compound; case; functional; remark; intensity-weighted ⟨ν̃_harm⟩ [cm-1]
Si(100)-(2×1):H,OH (one of each per dimer, OH at the same end of every dimer in a row); "band of the N-C stretch of CH3 bonded to N (mixed with the N-C stretch of CH2 bonded to C and N; skeletal bend at Hf bonded to three N and O; the higher in wavenumber of 2 such; 2 modes per cell) at the reacting site after the step O-H* + Hf(NEtMe)4 → O-Hf(NEtMe)3* + HNEtMe, 1.2 nm² cell"; PBEsol; the product may have lower forms; 1157
OH-terminated α-cristobalite SiO2(101) with 4.9 single Si-OH groups per nm²; band of the bend of OH bonded to Si (2 modes per cell) at the reacting site before the step O-HfCl3* + H2O → O-HfCl2(OH)* + HCl (earlier: HfCl4 binds at O-H and loses Cl as HCl), 1.6 nm² cell; PBEsol; "such values missed their lab check in r2SCAN+rVV10; less sure, as it couples to atoms that were held"; 845